Hf3 O1 Zr1 in Pm-3m, S_O, 1 in 8
functional: r2SCAN+D3(BJ)-ATM
density of states within about 0.4 eV of the Fermi level: 0.673 states/eV per atom

Au6Ag2Zn3 in C2/m, (001) surface, 10.3 Å film
functional: r2SCAN
surface energy: 1.20 J/m²

Au1 Ni1 Pd2 in R-3m, (10-10)-oriented surface, 4.0 Å film
functional: EAM (force field)
surface energy: 1.55 J/m²

Sn3O4 in P21/c, Zr substituting for Sn (6-fold site), 8.33% Zr
functional: HSE06+D3
lattice constant a: 8.157 Å
lattice constant b: 4.866 Å
lattice constant c: 5.789 Å
mean distance from the doped site to its 6 nearest neighbours: 2.097 Å
change in volume per atom: 0.825 %